Calculated properties

Ti$_3$BO (Cmcm) | DFT (PBEsol) | net spin moment 0.00 μB/atom
ScCo intermetallic (Pm$\bar{3}$m) | DFT (r2SCAN) | net spin moment 0.00 μB/atom
RhVO4 (P-1) | DFT (r2SCAN) | G 97 GPa
Cr2NbO6 (P21/c) | r²SCAN+U | crystal density 5.20 g/cm³ | formation energy with respect to competing phases 12 meV/atom | density of states at the Fermi energy 0.10 per eV per atom
nickel beryllium silicide (Ni$_3$BeSi$_4$) (R$\bar{3}$m) | PBEsol+DMFT at 600 K with a fixed double counting, paramagnetic | DMFT bandgap E$_g$ in the PM phase 0.0 eV | mass enhancement m*/m from DFT+DMFT 1.06 | DMFT-calculated electronic heat capacity coefficient per f.u. 6.3 mJ/(mol K²) | max. local √⟨m_z²⟩ (DMFT) 0.97 μB | largest long-lived local moment along one axis in paramagnetic DMFT 0.02 μB
Sr4SnO5 (P-1) | DFT (r2SCAN) | net spin moment 0.00 μB/atom
yttrium boride (Y$_5$B) (Cmcm) | DFT (r2SCAN) (remark: the magnetic order is undecided) | net spin moment 0.48 μB/atom
FeCuAsI (C2/m) | r²SCAN+rVV10 | crystal density 6.07 g/cm³ | formation energy with respect to competing phases 195 meV/atom | energy of cohesion 3.39 eV per atom | density of states at the Fermi energy 0.28 per eV per atom